Calculated properties

the product complex of the gas-phase reaction RuCp2 + SiCl(OSiH3)3 → RuCpCl + Si(OSiH3)3(cyclo[CHCHCHCHCH]) (singlet; second reactant: a molecular model of a chloride; surface modeled: silica) was studied in PW6B95-D3(BJ)//ωB97X-D3(BJ) (remark: not checked against measurements), where its ΔH_298 with respect to the isolated reactants equals 124.8 kJ/mol.

Within PW6B95-D3(BJ)//ωB97X-D3(BJ), the pre-reactive complex for gas-phase ligand exchange between MoF6 and AlH3 to form MoHF5 and AlH2F (singlet) (remark: not checked against measurements) is found to have a ΔH_298 with respect to the isolated reactants of -24.8 kJ/mol.

Within PBE0-D3(BJ)//ωB97X-D3(BJ), the reactant complex of the gas-phase reaction Ru(C2H5)Cp(CO) + Si(OH)(CH3)(OSiH3)2 → RuH(OSi(CH3)(OSiH3)2)(C2H5)Cp(CO) (singlet; second reactant: a molecular model of a silanol beside a methyl; surface modeled: a low-k organosilicate) (remark: not checked against measurements) is found to have a ΔH_298 with respect to the isolated reactants of -45.8 kJ/mol.

the reactant complex of the gas-phase reaction C6H5NH2 + Si(OH)3(Si(OH)3) → SiH(OH)3 + Si(OH)3(NHC6H5) (singlet; second reactant: a molecular model of an oxygen vacancy, which is an Si-Si bond; surface modeled: silica) was studied in PW6B95-D3(BJ)//ωB97X-D3(BJ) (remark: not checked against measurements), where its ΔH_298 with respect to the isolated reactants equals -43.8 kJ/mol.

Within ωB97M-V//ωB97X-D3(BJ), the reactant complex (RC) of the oxidative addition CuCl(g) + HCl(g) → CuHCl2(g) (singlet) (remark: not checked against measurements) is found to have a ΔH_298 with respect to the isolated reactants of -76.1 kJ/mol.

Within PBE0-D3(BJ)//ωB97X-D3(BJ), a gas-phase ligand-exchange intermediate (reactants ZnCl2 + Al(CH3)3, products Zn(CH3)Cl + Al(CH3)2Cl) (singlet, with both the old and the new bonds) (remark: not checked against measurements) is found to have a ΔH_298 with respect to the isolated reactants of -100.0 kJ/mol.

Within r2SCAN-D4//ωB97X-D3(BJ), the product complex of the gas-phase protolysis Al(N(CH3)2)3 + HCOOH → Al(N(CH3)2)2(HCOO) + HN(CH3)2 (singlet) (remark: not checked against measurements) is found to have a ΔH_298 with respect to the isolated reactants of -210.7 kJ/mol.

the pre-reactive complex for gas-phase ligand exchange between Ni(CH2CHCH2)2 and Al(CH3)3 to form Ni(CH2CHCH2)(CH3) and Al(CH2CHCH2)(CH3)2 (singlet) was studied in PW6B95-D3(BJ)//ωB97X-D3(BJ) (remark: not checked against measurements), where its ΔH_298 with respect to the isolated reactants equals -28.6 kJ/mol.

an intermediate of the gas-phase reaction HN(CH3)2 + Si(OCH3)(OSiH3)3 → CH3OH + Si(OSiH3)3(N(CH3)2) (singlet, whose only reacting bonds are the old H-N and the new Si-N; second reactant: a molecular model of a methoxy group; surface modeled: silica) was studied in PW6B95-D3(BJ)//ωB97X-D3(BJ) (remark: not checked against measurements), where its ΔH_298 with respect to the isolated reactants equals 72.2 kJ/mol.

the reactant complex of the gas-phase abstraction Ru(CH2CHCHCH2)(PhEt) + CH3 → Ru(cyclo[C(CHCH3)CHCHCHCHCH])(CH2CHCHCH2) + CH4 (doublet; PhEt: ethylbenzene) was studied in r2SCAN-D4//ωB97X-D3(BJ) (remark: not checked against measurements), where its ΔH_298 with respect to the isolated reactants equals -6.0 kJ/mol.

the reactant complex of the gas-phase reaction Zr(N(CH3)2)4 + SiH3NHSiH3 → Zr(N(SiH3)2)(N(CH3)2)3 + HN(CH3)2 (singlet; second reactant: a molecular model of an imide bridge; surface modeled: silicon nitride) was studied in ωB97M-V//ωB97X-D3(BJ) (remark: not checked against measurements), where its ΔH_298 with respect to the isolated reactants equals -42.1 kJ/mol.

the product complex for the gas-phase ligand-exchange reaction MoO2Br2 + SiH(CH3)3 → MoH(O)2Br + SiBr(CH3)3 (singlet) was studied in r2SCAN-D4//ωB97X-D3(BJ) (remark: not checked against measurements), where its ΔH_298 with respect to the isolated reactants equals 11.8 kJ/mol.

Within ωB97M-V//ωB97X-D3(BJ), the post-reaction complex in the gas-phase reaction of RuO4 with Si(OSiH3)3 to give RuO3 and Si(O)(OSiH3)3 (doublet; second reactant: a molecular model of an E′ centre, which is a threefold Si with an unpaired electron; surface modeled: silica) (remark: not checked against measurements) is found to have a ΔH_298 with respect to the isolated reactants of -428.3 kJ/mol.

the reactant complex of the gas-phase protolysis Cu(Me-amd) + HCOOH → Cu(HCOO) + HMe-amd (singlet; HMe-amd: N,N'-dimethylacetamidine, Me-amd: N,N'-dimethylacetamidinate) was studied in r2SCAN-D4//ωB97X-D3(BJ) (remark: not checked against measurements), where its ΔH_298 with respect to the isolated reactants equals -108.3 kJ/mol.

the reactant complex of the gas-phase ligand exchange SiCl4 + Al(C2H5)3 → SiCl3CH2CH3 + Al(C2H5)2Cl (singlet) was studied in PW6B95-D3(BJ)//ωB97X-D3(BJ) (remark: not checked against measurements), where its ΔH_298 with respect to the isolated reactants equals -25.3 kJ/mol.

Within PBE0-D3(BJ)//ωB97X-D3(BJ), the reactant complex of the gas-phase reaction Hf(N(CH3)2)3Cp + Si(NH2)4 → Hf(NHSi(NH2)3)(N(CH3)2)2Cp + HN(CH3)2 (singlet; second reactant: a molecular model of an amino group; surface modeled: silicon nitride) (remark: not checked against measurements) is found to have a ΔH_298 with respect to the isolated reactants of -34.7 kJ/mol.

the product complex of the gas-phase ligand exchange Al(CH3)2Cl + AlH3 → AlH(CH3)2 + AlH2Cl (singlet) was studied in PBE0-D3(BJ)//ωB97X-D3(BJ) (remark: not checked against measurements), where its ΔH_298 with respect to the isolated reactants equals -136.0 kJ/mol.

Within r2SCAN-D4//ωB97X-D3(BJ), the reactant complex of the gas-phase reaction Ru(tmm)(CO)2 + HOSiH2OSiH2OH → RuH(OSiH2OSiH2OH)(tmm)(CO)2 (singlet; second reactant: a molecular model of a pair of neighbouring silanols; surface modeled: silica; tmm: trimethylenemethane) (remark: not checked against measurements) is found to have a ΔH_298 with respect to the isolated reactants of -124.9 kJ/mol.

an intermediate of the gas-phase ligand exchange MoH2Cp2 + AlH3 → MoH3Cp + AlH2Cp (singlet, with both the old and the new bonds) was studied in r2SCAN-D4//ωB97X-D3(BJ) (remark: not checked against measurements), where its ΔH_298 with respect to the isolated reactants equals -7.3 kJ/mol.

the reactant complex for gas-phase abstraction from IrCl3 by atomic hydrogen to give IrCl2 and HCl (quartet) was studied in ωB97M-V//ωB97X-D3(BJ) (remark: not checked against measurements; strong spin-orbit coupling is left out), where its ΔH_298 with respect to the isolated reactants equals -211.2 kJ/mol.

the product complex for the gas-phase protonolysis reaction InCl3 + HI → InCl2I + HCl (singlet) was studied in r2SCAN-D4//ωB97X-D3(BJ) (remark: not checked against measurements), where its ΔH_298 with respect to the isolated reactants equals -61.2 kJ/mol.

the product complex of the gas-phase ligand exchange ZnCl2 + Al(CH3)3 → Zn(CH3)Cl + Al(CH3)2Cl (singlet) was studied in PBE0-D3(BJ)//ωB97X-D3(BJ) (remark: not checked against measurements), where its ΔH_298 with respect to the isolated reactants equals -155.6 kJ/mol.

an intermediate of the gas-phase reaction Hf(CH3O)(MeCp)2(CH3) + Si(NH2)4 → Hf(MeCp)2(CH3)(NH2) + Si(NH2)3(OCH3) (singlet, with both the old and the new bonds; second reactant: a molecular model of an amino group; surface modeled: silicon nitride) was studied in r2SCAN-D4//ωB97X-D3(BJ) (remark: not checked against measurements), where its ΔH_298 with respect to the isolated reactants equals -4.0 kJ/mol.

Within r2SCAN-D4//ωB97X-D3(BJ), the product complex of the gas-phase reaction Al(CH3)3 + Si(OH)3(Si(OH)3) → Al(Si(OH)3)(CH3)2 + Si(OH)3(CH3) (singlet; second reactant: a molecular model of an oxygen vacancy, which is an Si-Si bond; surface modeled: silica) (remark: not checked against measurements) is found to have a ΔH_298 with respect to the isolated reactants of -145.5 kJ/mol.

the product complex of the gas-phase abstraction IrF6 + CH3 → IrF5 + CH3F (triplet) was studied in PW6B95-D3(BJ)//ωB97X-D3(BJ) (remark: not checked against measurements; strong spin-orbit coupling is left out), where its ΔH_298 with respect to the isolated reactants equals -256.3 kJ/mol.

the reactant complex of the gas-phase reaction Si(CH3)3(OCH3) + Si(O)(OSiH3)2 → Si(CH3)3(OSi(OCH3)(OSiH3)2) (singlet; second reactant: a molecular model of a silanone, which is an Si=O; surface modeled: silica) was studied in ωB97M-V//ωB97X-D3(BJ) (remark: not checked against measurements), where its ΔH_298 with respect to the isolated reactants equals -142.9 kJ/mol.

a gas-phase ligand-exchange intermediate (reactants AlF3 + AlH3, products AlHF2 + AlH2F) (singlet, with both the old and the new bonds) was studied in PW6B95-D3(BJ)//ωB97X-D3(BJ) (remark: not checked against measurements), where its ΔH_298 with respect to the isolated reactants equals -166.5 kJ/mol.

Within ωB97M-V//ωB97X-D3(BJ), the product complex for the gas-phase protonolysis reaction WCl5 + N2H4 → W(NH2NH)Cl4 + HCl (doublet) (remark: not checked against measurements; strong spin-orbit coupling is left out) is found to have a ΔH_298 with respect to the isolated reactants of -75.5 kJ/mol.

the reactant-side complex (gas-phase protolysis, SiH2Cl2 + (CH3)2NNH2 → SiHCl2NHN(CH3)2 + H2) (singlet) was studied in PW6B95-D3(BJ)//ωB97X-D3(BJ) (remark: not checked against measurements), where its ΔH_298 with respect to the isolated reactants equals -32.5 kJ/mol.

Within ωB97M-V//ωB97X-D3(BJ), the reactant complex of the gas-phase abstraction MoOF4 + SiCl3 → MoOF3 + SiCl3F (doublet) (remark: not checked against measurements) is found to have a ΔH_298 with respect to the isolated reactants of -21.2 kJ/mol.

Within PBE0-D3(BJ)//ωB97X-D3(BJ), the pre-reaction complex of the gas-phase silylation ScBr3 + Si2H6 → Sc(SiH3)Br2 + SiH3Br (singlet) (remark: not checked against measurements) is found to have a ΔH_298 with respect to the isolated reactants of -52.4 kJ/mol.

Within ωB97M-V//ωB97X-D3(BJ), an intermediate of the gas-phase ligand exchange Ir(acac)(CO)2 + AlCl3 → IrCl(CO)2 + Al(acac)Cl2 (singlet, with both the old and the new bonds; acac: acetylacetonate) (remark: not checked against measurements) is found to have a ΔH_298 with respect to the isolated reactants of -135.2 kJ/mol.